With PET-OMat-S (machine-learned potential), we obtain for SnCd₅SeTe₅ (space group Pm, monoclinic) a lowest q = 0 optical phonon frequency ν_opt (minus sign if imaginary) of -33.94 cm-1.

Calculations on Cs₂AgCuBr₆ (space group I4/mmm, tetragonal) with PBEsol yield a lowest q = 0 optical phonon frequency ν_opt (minus sign if imaginary) of 33.73 cm-1.

Calculations on Mo₅Co (space group C2/m, monoclinic) with MACE-MPA-0 (machine-learned potential) yield a lowest q = 0 optical phonon frequency ν_opt (minus sign if imaginary) of -64.53 cm-1.

Calculations on Au₂Ag₃ (space group Immm, orthorhombic) with PET-OMAD-S (machine-learned potential) yield a lowest q = 0 optical phonon frequency ν_opt (minus sign if imaginary) of 54.85 cm-1.